the reaction Ni(CH2CHCH2)(Cp)* → Ni(cyclo[CCHCHCHCH])(CH2CHCH2)* + H* on Ni/Si-terminated NiSi(111) precovered with 2.6 N(CH3)2 per nm² (A = 1.16 nm²) was studied in harmonic transition-state theory on rev-vdW-DF2 (remark: this method missed its lab check on clean surfaces' barriers; the layer rearranges into a higher form than its reference, and a lower one may exist; the barrier may be too high, as the path starts above the reactants' lowest state; may be too fast, as any rise to the separated fragments isn't counted), where its log10 of the forward rate constant in s⁻¹ (200 °C) equals 2.0, its log10 of the forward rate constant in s⁻¹ (300 °C) equals 3.8 and its log10 of the forward rate constant in s⁻¹ (400 °C) equals 5.1.

Within ωB97X-D3(BJ), the gas-phase ligand-exchange reaction Sn(CH₃)₄ + SiCl(CH₃)₃ → Sn(CH₃)₃Cl + Si(CH₃)₄ is found to have an activation entropy at 298 K and 1 bar (from separated reactants, singlet path) of -166.8 J/(mol K) and a zero-point contribution to the activation enthalpy (from separated reactants, singlet path) of 4.3 kJ/mol.

Within HSE06, Na on C's site in C (space group Fd-3m) (net spin 3 μB at charge 0 and 2 μB at charge -1) (remark: the spin is unsure; such values missed their lab check) is found to have an emission width at 0 K (electron capture at charge 0) of 0.16 eV and an emission width at 0 K (hole capture at charge -1) of 0.12 eV.

A Li atom occupying a Mo lattice site (Li_Mo) in 2H-MoTe₂ (space group #194) was studied in HSE06 (remark: a charge may not be stable), where its transition level above valence band (-1/-2) equals 0.91 eV, its transition level below conduction band (-1/-2) equals 0.30 eV, its transition level above valence band (-2/-3) equals 1.06 eV and its transition level below conduction band (-2/-3) equals 0.14 eV.

AlFI* → AlI* + F* on D0₂₃-ZrAl₃(110), Al-terminated was studied in harmonic transition-state theory on rev-vdW-DF2 (remark: this method missed its lab check on barriers), where its log10 of the forward rate constant in s⁻¹ (200 °C) equals 7.8, its log10 of the forward rate constant in s⁻¹ (300 °C) equals 8.7, its log10 of the forward rate constant in s⁻¹ (400 °C) equals 9.3 and its log10 of the backward rate constant in s⁻¹ (300 °C, per site at unit coverages) equals 10.6.

Interstitial Pd (Pdᵢ) diffusion in zinc-blende GaP (path: the lowest for long-range travel, charge 0) was studied in HSE06 (remark: not checked against measurements), where its migration barrier equals 0.40 eV, its migration volume (positive if pressure raises the barrier) equals 2.7 Å³, its slope of the migration barrier with tensile biaxial strain in the (001) plane (minimum over orientations) equals -19 meV/%, its slope of the migration barrier with tensile biaxial strain in the (001) plane (maximum over orientations) equals -13 meV/%, its slope of the migration barrier with tensile strain under uniaxial stress along [110] (minimum over orientations) equals -21 meV/% and its slope of the migration barrier with tensile strain under uniaxial stress along [110] (maximum over orientations) equals 8 meV/%.

Within HSE06, a Pd atom occupying an Al lattice site (Pd_Al) in wurtzite AlN (total spin moment of 1 μB in the +2 charge state and 2 μB in the +1 charge state) is found to have a mass-weighted displacement ΔQ between the charge states (+2/+1) of 1.07 amu^½ Å and a largest displacement of an atom between the charge states (+2/+1) of 0.12 Å.

Within rev-vdW-DF2, an ordered monolayer of the carboxylic acid C9H18O2 (R-COOH → RCOO* + ½ H2, R = octyl) on unmodified iridium (111) (areal density 5.24 nm⁻², 1-molecule supercell) (remark: this kind of calculation missed its lab check) is found to have a monolayer thickness (from the uncoated surface's top atom to the molecules', not counting H) of 12.1 Å.

The reaction P-O + H2S → P-SH + H-O of one molecule with one P-O bond in PSG with a 1:8 P:Si atomic ratio (modeled as Si₃₂P₄O₇₄) (single reactive P–O bond (1.58 Å, chosen for low TS energy), attacked P coordinated to 4 O, leaving O coordinated to 1 P and 1 Si, making 143° with the bond, in the post-reaction structure) was studied in r2SCAN+rVV10 (remark: the glass is a bond-switching model), where its Bader charge of the attacked P equals 3.34 e, its Bader charge of the leaving O equals -1.48 e, its Bader charge of the molecule's S equals -0.36 e and its Bader charge of the transferred H equals 0.68 e.

Sb migration by the vacancy mechanism in ZrN (space group Fm-3m) (on Zr's site, paired with a vacancy of Zr) was studied in PBEsol on r2SCAN geometries (remark: the same calculation in r2SCAN missed its lab check), where its activation energy of diffusion at a fixed vacancy concentration equals 3.99 eV.

a Ge dangling bond (backed by two Ge and one Si) near the interface of SiO2 on relaxed Si0.25Ge0.75(001) (0.5 Å into the Si0.25Ge0.75 from interface 2, total charge 0, reaction: Ge• + HCl → Ge-Cl + H) was studied in r²SCAN (remark: one path at one site in one model; not checked against measurements), where its reaction energy (final less initial state) equals 1.16 eV.

The band of the skeletal bend at C bonded to two C, Co and N (mixed with the Co-C stretch of C bonded to two C, Co and N; the highest in wavenumber of 3 such; one mode per cell) at the reacting site after the step aniline → NHPh* + H* (aniline dissociates at a bond to H) on bare Co(0001) (0.8 nm² cell) was studied in r2SCAN+rVV10 (remark: the product may have lower forms), where its share of the named motion in the band equals 48 %.